Compound  Space group  Theory  Result
RbPt2S3  R-3m  PET-OMat-S+D3(BJ) (machine-learned potential)  arithmetic mean of the Voigt and Reuss shear moduli 18.09 GPa; E_VRH 46.49 GPa; elastic modulus C11 90.15 GPa; elastic modulus C12 30.36 GPa; elastic modulus C13 18.30 GPa; elastic modulus C33 40.11 GPa
Cd2OS  I-42d  MACE-MPA-0 (machine-learned potential)  arithmetic mean of the Voigt and Reuss shear moduli 17.70 GPa; E_VRH 49.02 GPa; elastic modulus C11 83.77 GPa; elastic modulus C12 62.67 GPa; elastic modulus C13 65.99 GPa; elastic modulus C33 83.27 GPa
Ag2In2Te3S  C2  PET-MAD-S 1.6 (machine-learned potential)  arithmetic mean of the Voigt and Reuss shear moduli 12.95 GPa; E_VRH 35.20 GPa; highest zone-center phonon frequency of the computed cell 282.2 cm⁻¹; mixing energy relative to AgInTe2 and AgInS2 in the I-42d structure 13.79 meV/atom; νH 0.359; isotropic aggregate VP 3.216 km/s
VMgO3  Cmcm  PET-OMat-S+D3(BJ) (machine-learned potential)  arithmetic mean of the Voigt and Reuss shear moduli 31.31 GPa; E_VRH 85.99 GPa; νH 0.373
SnAuAg7  Imm2  SevenNet-l3i5 (machine-learned potential)  arithmetic mean of the Voigt and Reuss shear moduli 13.93 GPa; E_VRH 39.66 GPa; highest zone-center phonon frequency of the computed cell 128.1 cm⁻¹; mixing energy relative to Au8Sn and Ag8Sn in the I4/mmm structure -12.30 meV/atom; νH 0.423; isotropic aggregate VP 3.152 km/s
NbMnCdZnO6  P1  HSE06  arithmetic mean of the Voigt and Reuss shear moduli 70.15 GPa; E_VRH 181.2 GPa; highest spin magnetic moment among all atomic sites 3.450 μB; mixing energy relative to Zn2MnNbO6 and Cd2MnNbO6 in the P1 structure 13.45 meV/atom; νH 0.291; isotropic aggregate VP 6.205 km/s
Ag4Pt3Cu2  Imm2  MACE-MPA-0 (machine-learned potential)  arithmetic mean of the Voigt and Reuss shear moduli 41.66 GPa; E_VRH 112.8 GPa; highest zone-center phonon frequency of the computed cell 170.7 cm⁻¹; mixing energy relative to Pt5Ag4 and Cu5Ag4 in the I4/mmm structure -39.02 meV/atom; νH 0.355; isotropic aggregate VP 3.728 km/s
SnZrGeSiO8  Pm  MACE-MPA-0 (machine-learned potential)  arithmetic mean of the Voigt and Reuss shear moduli 110.1 GPa; E_VRH 280.4 GPa; highest zone-center phonon frequency of the computed cell 796.1 cm⁻¹; νH 0.274; isotropic aggregate VP 7.950 km/s; transverse wave speed cT in a polycrystalline solid 4.438 km/s
Ru4YAs6P6  R-3  SevenNet-l3i5 (machine-learned potential)  arithmetic mean of the Voigt and Reuss shear moduli 38.91 GPa; E_VRH 106.8 GPa; highest zone-center phonon frequency of the computed cell 371.6 cm⁻¹; mixing energy relative to YRu4P12 and YRu4As12 in the Im-3 structure 23.74 meV/atom; νH 0.372; isotropic aggregate VP 5.414 km/s
NbTa3As2P2  Cm  PET-MAD-S 1.6 (machine-learned potential)  arithmetic mean of the Voigt and Reuss shear moduli 104.0 GPa; E_VRH 258.3 GPa; highest zone-center phonon frequency of the computed cell 380.9 cm⁻¹; mixing energy relative to Nb2AsP and Ta2AsP in the Cm structure 0.094 meV/atom; νH 0.242; isotropic aggregate VP 5.365 km/s
GaAlIn2P2As2  P2  PET-OMAD-S (machine-learned potential)  arithmetic mean of the Voigt and Reuss shear moduli 31.54 GPa; E_VRH 81.46 GPa; mixing energy relative to InGaPAs and InAlPAs in the P2221 structure 1.073 meV/atom; νH 0.291; hardness (Vickers, empirical estimate) 4.762 GPa; isotropic aggregate VP 4.800 km/s
Zn3Cd3S2Te4  Pm  PET-OMAD-S (machine-learned potential)  arithmetic mean of the Voigt and Reuss shear moduli 18.47 GPa; E_VRH 49.18 GPa; highest zone-center phonon frequency of the computed cell 295.4 cm⁻¹; νH 0.331; isotropic aggregate VP 3.635 km/s; transverse wave speed cT in a polycrystalline solid 1.827 km/s
NbZr3N3  Cmcm  PET-OMat-S (machine-learned potential)  arithmetic mean of the Voigt and Reuss shear moduli 104.5 GPa; E_VRH 268.9 GPa; νH 0.287; isotropic aggregate VP 6.954 km/s; transverse wave speed cT in a polycrystalline solid 3.803 km/s; θD from elastic constants 531.3 K
Zn8Cu  I4/mmm  PET-MAD-S 1.6 (machine-learned potential)  arithmetic mean of the Voigt and Reuss shear moduli 12.60 GPa; E_VRH 35.97 GPa; elastic modulus C11 96.64 GPa; elastic modulus C12 81.33 GPa; elastic modulus C13 71.03 GPa; elastic modulus C33 107.6 GPa
Ga5PAs3Sb  R3m  PET-OMat-S (machine-learned potential)  arithmetic mean of the Voigt and Reuss shear moduli 36.05 GPa; E_VRH 89.45 GPa; elastic modulus C11 109.4 GPa; elastic modulus C12 33.50 GPa; elastic modulus C13 27.78 GPa; elastic modulus C33 120.5 GPa
PdRbCsSe2  C2/m  BEEF-vdW  arithmetic mean of the Voigt and Reuss shear moduli 11.07 GPa; E_VRH 28.78 GPa; highest zone-center phonon frequency of the computed cell 209.2 cm⁻¹; νH 0.299; isotropic aggregate VP 2.826 km/s; transverse wave speed cT in a polycrystalline solid 1.512 km/s
Co5V4  I4/mmm  SevenNet-0 (machine-learned potential)  arithmetic mean of the Voigt and Reuss shear moduli 56.05 GPa; E_VRH 153.5 GPa; elastic modulus C11 324.2 GPa; elastic modulus C12 81.35 GPa; elastic modulus C13 176.8 GPa; elastic modulus C33 244.9 GPa
CdCsAs  P4/nmm  PBEsol  arithmetic mean of the Voigt and Reuss shear moduli 14.05 GPa; E_VRH 34.39 GPa; elastic modulus C11 56.14 GPa; elastic modulus C12 9.10 GPa; elastic modulus C13 11.42 GPa
InPtRh2  I4/mmm  PET-OMAD-S (machine-learned potential)  arithmetic mean of the Voigt and Reuss shear moduli 83.22 GPa; E_VRH 222.9 GPa; elastic modulus C11 310.0 GPa; elastic modulus C12 171.0 GPa; elastic modulus C13 203.5 GPa; elastic modulus C33 313.2 GPa
Sn4TiS8Se2  C2/m  PET-OMAD-S+D3(BJ) (machine-learned potential)  arithmetic mean of the Voigt and Reuss shear moduli 26.34 GPa; E_VRH 66.18 GPa; νH 0.256
InAgTeSe  I212121  LDA  arithmetic mean of the Voigt and Reuss shear moduli 13.74 GPa; E_VRH 38.09 GPa; mixing energy relative to AgInTe2 and AgInSe2 in the I-42d structure 10.87 meV/atom; νH 0.386; isotropic aggregate VP 3.486 km/s; transverse wave speed cT in a polycrystalline solid 1.504 km/s
Au2Ni  I4/mmm  EAM (force field)  arithmetic mean of the Voigt and Reuss shear moduli 36.34 GPa; E_VRH 101.1 GPa; elastic modulus C11 211.3 GPa; elastic modulus C12 116.2 GPa; elastic modulus C13 143.2 GPa; elastic modulus C33 163.3 GPa
AlCu3Ni  R3m  EAM (force field)  arithmetic mean of the Voigt and Reuss shear moduli 29.08 GPa; E_VRH 78.34 GPa; elastic modulus C11 136.3 GPa; elastic modulus C12 62.75 GPa; elastic modulus C13 48.42 GPa; elastic modulus C33 178.1 GPa
Co4FeCr3  Fmm2  MEAM (force field)  arithmetic mean of the Voigt and Reuss shear moduli 47.93 GPa; E_VRH 132.8 GPa; highest zone-center phonon frequency of the computed cell 281.4 cm⁻¹; mixing energy relative to CrCo and FeCo in the Pmma structure -3.806 meV/atom; νH 0.386; isotropic aggregate VP 5.616 km/s